DFT results

Crystal; Symmetry; Case; Functional; Remark; Result
ordered Sn0.5Ge0.5S2; #88; 2D form, 1 layer; rev-vdW-DF2; -; IP 5.64 eV
Au (gold); -; neutral Au self-interstitial, 27-atom cell, from the pure elements; MACE-MPA-0 (machine-learned potential); -; E_form 4.84 eV
PdSe (palladium monoselenide); #194; (11-20) surface, 3.8 Å film; DFT-LDA; -; density of electronic states g(E) within roughly 0.4 eV on either side of the Fermi level 0.951 states/eV per atom
Cu3Sn(0001) slab; #194; 8.5 Å film; vdW-DF-cx; doubtful; work function φ 4.64 eV